Simulation summary

Y2Ag5PtP2 (Fmm2)
functional: r²SCAN
theoretical energy gap: 0.00 eV

InGa₂Sb₂ (P3̄m1)
functional: HSE
mean density of states in a window of roughly ±0.2 eV centred on E_F: 0.308 states/eV per atom